rev-vdW-DF2//r²SCAN+rVV10 run on (-111)-oriented HfF4 surface, reaction Hf* + 4 F* + 2 H(Me2amd)(g) → Hf vacancy + HfF2(Me2amd)2(g) + 2 HF(g) (Me2amd = N,N'-dimethylacetamidinate) at a top Hf atom (originally bonded to 6 F), 1.78 nm² cell (remark: r2SCAN+rVV10 missed its lab check on which materials etch) finished: overall reaction energy per atom removed = 3.06 eV
rev-vdW-DF2//r²SCAN+rVV10 run on fluorinated (-111) surface of monoclinic HfO2 with 18.3 F atoms per nm², reaction Hf* + 4 F* + 2 NH3(g) → Hf vacancy + HfF4(NH3)2(g) at a top Hf atom (originally bonded to 6 F; already out on the surface, 6.3 Å from its lattice site), in a rebuilt form of the surface, 1.31 nm² cell (remark: not checked against measurements; the surface has many rebuilt forms, and lower ones may exist; the surface is metastable, as it has a lower form) finished: overall reaction energy per atom removed = 0.24 eV